Calculated properties

According to PBEsol, Ti2AlN (space group P63/mmc) (MAX-phase structure, in shear on (0001) along [2-1-10], other stresses relaxed) has a Cauchy shear stress at 1.4% shear strain of 1.89 GPa, a Cauchy shear stress at 3.5% shear strain of 4.64 GPa, a Cauchy shear stress at 7% shear strain of 8.78 GPa, a Cauchy shear stress at 10.5% shear strain of 11.9 GPa, a Cauchy shear stress at 12.2% shear strain of 13.0 GPa and a Cauchy shear stress at 14% shear strain of 13.6 GPa. According to r²SCAN ΔSCF on r²SCAN+rVV10 geometries, a C atom (in C16H40N4Ta; bonded to 3 H and C; one of 9 alike) of reacted Ta(NtBu)(NEt2)3 (turned into C16H40N4Ta (with H from the slab, on O)) on hydroxylated monoclinic HfO2(-111), with 2.3 terminal OH and 2.3 bridging OH per nm² (coverage 0.57 per nm²) (remark: not checked against measurements; other products may be lower) has a core-level C 1s binding-energy shift (relative to C bonded to 3 H and C in gaseous Ta(NtBu)(NEt2)3, a mean over 9 such atoms) of -0.08 eV, an initial-state part of the C 1s shift (relative to C bonded to 3 H and C in gaseous Ta(NtBu)(NEt2)3, a mean over 9 such atoms) of 0.56 eV and a final-state (screening) part of the C 1s shift (relative to C bonded to 3 H and C in gaseous Ta(NtBu)(NEt2)3, a mean over 9 such atoms) of -0.64 eV. According to rev-vdW-DF2, CH3N/RuAl(110) with mixed Al/Ru termination (remark: this method missed its lab check) has a formation energy relative to CH4(g), NH3(g) and H2(g) of 0.15 eV. At the r²SCAN level, a Ga atom (bonded to 4 O; 3.57 Å from the defect) at an O vacancy (charge 0; the missing O was bonded to 1 Ga and 3 Zn; nearest metals Zn at 1.4 Å, Zn at 1.8 Å, Zn at 2.1 Å, Ga at 2.2 Å and Ga at 3.5 Å) in amorphous Ga-Zn oxide (Ga:Zn = 1:1) (remark: such values missed their lab check; a learned potential made the glass) shows a ⁷¹Ga NMR quadrupolar coupling parameter C_Q of -10.0 MHz and an asymmetry parameter of the nuclear quadrupole interaction of 0.40. According to ωB97M-V//r²SCAN+rVV10, the reaction N-H* + Ni(acac)2 → N-Ni(acac)* + Hacac (first ligand exchange) on β-Si3N4(0001) bearing 6.0 NH2 groups and 6.0 NH groups per nm² (1.50 nm² supercell) (remark: not checked against measurements) has an adsorption energy before reaction (negative if bound) of -1.62 eV, a ΔE_rxn from the separated reactants to the separated products of 0.79 eV, an E_rxn at the most stable site found (separated products vs. separated reactants) of -0.29 eV, a ΔE_rxn from the separated reactants to the adsorbed products, prior to desorption of -0.10 eV and an energy cost of desorbing the gaseous product from the surface of 0.89 eV. At the PBEsol on HSE06 geometries level, the C(O)-H(i) associate in bixbyite In2O3 (charge 0, spin 1/2, about C1 symmetry, nucleus: In with 5 O at 2.12 to 2.22 Å, 1 H at 2.21 Å and 1 C at 2.48 Å, 2.48 Å from the atom with the most spin) (remark: this charge is never the stable one; the isotropic part lacks core polarization) shows an indium-115 isotropic HFC constant of 61.2 MHz and an axial hyperfine parameter b for indium-115 (with A∥ = a + 2b) of 21.0 MHz. At the PBEsol ΔSCF on r²SCAN+rVV10 geometries level, an Al atom (in C4H10AlO; bonded to O and C, and to 2 Al of the surface) of the adsorbed product of the step AlMe2(OiPr) → AlMe(OiPr)* + Me* on pristine aluminum (111) substrate (0.91 nm⁻² coverage) (remark: not checked against measurements; the product may have lower forms) shows a core-level Al 2p3/2 binding-energy shift (relative to Al bonded to O and 2 C in gaseous AlMe2(OiPr), after adding the adsorbate-free surface's work function) of -2.26 eV. According to HSE06-D3(BJ)//r²SCAN+rVV10 with a ωB97M-V cluster correction, the etch step (*Ge)GeF3 + HCl(g) → *GeH + GeClF3(g) (HCl breaking the last Ge-Ge back bond; once the site has reacted with 2 F2) on F/Ge(100)-(2×1) with F-Ge-Ge-F dimers (cell area 1.28 nm²) (remark: r2SCAN+rVV10 missed its lab check on barriers; other bonds change too) has an E_a (from the adsorbed state) of 1.94 eV and a ΔE_TS vs. isolated reactants of 1.61 eV. According to r²SCAN, migration of the palladium interstitial in TiTaN2 (space group No. 141) (ordered alloy) has a net Bader charge of the Pd atom in the transition state of -0.09 e, a m_Pd at the TS of 0 μB, a relaxation volume at the saddle point of 25.5 Å^3, a d_min(Pd-N) at the TS of 1.95 Å, a d_min(Pd-Ti) at the TS of 2.15 Å and a d_min(Pd-Ta) at the TS of 2.32 Å. At the r²SCAN level, a Ga atom (bonded to 4 O; 3.06 Å from the defect) at interstitial H (charge -1; as a hydroxyl; nearest metals Zn at 2.3 Å, Ga at 2.4 Å, Zn at 2.9 Å, Ga at 2.9 Å and Ga at 3.1 Å) in amorphous Ga-Zn-O with Ga:Zn = 2:1 (remark: not checked against measurements; a learned potential made the glass; metals trap two of the electrons; includes a lasting rearrangement of the glass; without the cell's charged background, about 0.2 eV higher per unit of positive charge; with the core hole its sign may differ) shows a Ga 1s binding energy shift without final-state effects, relative to the Ga average in the defect-free film of 0.32 eV and a Ga 1s binding energy shift in the initial-state approximation, relative to the same atom without the defect of -0.01 eV. According to r²SCAN+rVV10, an unsupported orthorhombic GeO2(110) film (α-PbO2 type, Pbcn, 4 cation layers) (orientation given for a 4.3 × 5.3 × 4.8 Å bulk cell, each surface carrying 2 adsorbed HF per 33 Å²) (remark: not checked against measurements; sensitive to the arrangement of H; the k-mesh can miss a band edge) has a χ (bulk CBM, two-surface average) of 5.82 eV. According to G0W0@ωB97X-D3(BJ)//ωB97X-D3(BJ), gaseous AlCl3(CO) (name: carbonyltrichloroaluminium) (remark: not checked against measurements) has an electron binding energy of occupied level 8, numbered downward from the highest with degenerate levels taken together of 24.9 eV, an electron binding energy of occupied level 9, numbered downward from the highest with degenerate levels taken together of 25.4 eV and an electron binding energy of occupied level 10, numbered downward from the highest with degenerate levels taken together of 38.0 eV. At the rev-vdW-DF2 level, a stack of MoSe2, WSe2 and WSe2 (bottom to top) in AbA BcB AbA stacking (stacking listed bottom to top, anions in uppercase, layers strained to a common in-plane lattice constant) (remark: not checked against measurements; sensitive to the choice of valence shells) shows an interlayer binding energy per interface of 22.39 meV/Å². According to r²SCAN+rVV10, the ligand transfer F* + Si(CH3)3(NMe2) → NMe2* + SiF(CH3)3, which hands NMe2 to the added Zr atom (originally bonded to 6 F) on β-ZrF4(100) with one added ZrF4 unit (1.54 nm² cell) (remark: this method missed its lab check on barriers; a lower path may exist) has an E_a from the adsorbed state of 1.17 eV, a ΔE_TS (relative to the separated reactants) of -0.29 eV, a reverse activation energy from the adsorbed products of 0.90 eV and an overall activation energy with desorption included, taken as the largest climb from any state to a later one of 1.26 eV. According to r²SCAN, Zr diffusing along the (10-12)[1-210] STGB of hcp Ru (remark: this method missed its lab check) has a ΔE_sub of Zr relative to the most stable Zr state there of 0.00 eV and an energy of the Zr_Ru–V_Ru pair relative to the most stable Zr state there of 1.22 eV. According to DD-RSH-CAM, the point defect La(Zr) in t-ZrO2 (remark: less sure for a partly filled d or f shell; this method missed its lab check) has a (+1/-1) transition level above the valence band of 2.12 eV and a (+1/-1) transition level below the conduction band of 4.52 eV. At the HISS level, an O atom in an interstitial position near the boundary between orthorhombic Hf0.5Zr0.5O2(100) and amorphous Al2O3 (2.4 Å into the amorphous Al2O3 from interface 1, bonded to 4 Al at charge 0, bonded to 3 Al at charge -2, Fermi level at the VBM of orthorhombic Hf0.5Zr0.5O2, against O2 molecules) (remark: one site in one model; not checked against measurements) shows a ΔH_f (q = 0) of 0.91 eV. At the TASK level, a V_O–H pair near the orthorhombic Hf0.5Zr0.5O2(100)/amorphous SiO2 heterointerface (distance from interface 1 into the amorphous SiO2: 5.7 Å) (remark: one site in one model; a metastable level in HSE06; the passivant doesn't stay bonded at the defect; includes a wider rearrangement of the stack; its depth differs with its charge; the same calculation in HSE06 missed its lab check) shows an ε(+3/+2) − E_VBM (orthorhombic Hf0.5Zr0.5O2) of 3.40 eV. According to LAK on r²SCAN geometries, GaAlAs2 (P-4m2) with Si on 6.25% of the As sites (1.4×10²¹ cm⁻³) (ordered alloy, periodic array of neutral dopants, at the undoped r2SCAN lattice, no spin-orbit coupling) (remark: the same calculation in HSE06 missed its lab check) has a m*_opt along c (rigid-band model of the undoped host at the same hole density) of 0.527 m0 and an optical mass for E ⊥ c in the rigid-band model of the undoped crystal at matched hole density of 0.525 m0. At the r²SCAN level, nitrogen vacancy (V_N) in the vicinity of the HfO2/GaN(0001) interface (0.9 Å into the GaN from interface 2, the N face, (000-1), of GaN against HfO2, at a site bonded to 3 Ga + 1 Hf, Fermi level at the VBM of GaN, against N2 molecules) (remark: one site in one model; not checked against measurements) shows a ΔH_f (q = +1) of 1.50 eV, a ΔH_f (q = 0) of 3.68 eV, a ΔH_f (q = -1) of 5.76 eV, a ΔH_f (q = -2) of 8.86 eV and a ΔH_f (q = -3) of 11.66 eV. According to HSE06 on r²SCAN geometries, a Ga atom (neighbours O at 1.83, 1.84 and 1.85 Å; H at 1.68 Å; nearest metal In at 2.89 Å; 1.68 Å from the defect) at an O vacancy holding two H (charge +2; as one H on metal and a hydroxyl; the missing O was bonded to 2 In and 1 Ga; nearest metals Ga at 1.8 Å, In at 2.0 Å, In at 2.3 Å, In at 3.2 Å and In at 3.5 Å) in amorphous In-Ga-Zn-O (In:Ga:Zn = 10:1:1) (remark: such values missed their lab check; a learned potential made the glass) has a ⁷¹Ga NMR quadrupolar coupling parameter C_Q of 20.8 MHz and an asymmetry parameter of the nuclear quadrupole interaction of 0.83. According to harmonic transition-state theory on r²SCAN+rVV10//rev-vdW-DF2, the reaction Ti(N(CH3)2)2Cl2* + Si* → Ti(N(CH3)2)2Cl* + SiCl* on Si/Ti-terminated Ti5Si3(0001) (remark: the same calculation in rev-vdW-DF2 missed its lab check on barriers; run without spin, with rev-vdW-DF2's change with spin added; the program warned about an electronic state; the barrier may be far too high, as the path may not begin at the reactant's lowest pose; only an estimate, as no saddle converged) has a common logarithm of the rate constant of the forward reaction in s⁻¹ per site, at 200 °C and unit coverages of 1.3, a common logarithm of the rate constant of the forward reaction in s⁻¹ per site, at 300 °C and unit coverages of 3.4, a common logarithm of the rate constant of the forward reaction in s⁻¹ per site, at 400 °C and unit coverages of 4.8 and a base-10 logarithm of the per-site reverse rate constant in s⁻¹ at 300 °C and unit coverages of 4.2. According to RPBE//rev-vdW-DF2, adsorbed WOF4 on tetragonal WSi2(112) (Si termination, 6.4 Cl/nm² preadsorbed) (supercell area of 1.24 nm²) (remark: the same calculation in rev-vdW-DF2 missed its lab check on clean surfaces; the surface itself rearranges; the layer has a lower arrangement that the search missed; may include a further rebuilding of the surface; it binds differently on the clean surface) has a coverage-induced change in adsorption energy from the clean surface (positive if weaker) of 0.29 eV. According to RPBE on r²SCAN geometries, the point defect Ag(Mo) in Mo3Si (space group No. 223) (remark: not checked against measurements) has a heat of solution of silver (references: bulk Ag and bulk Mo) of 3.01 eV.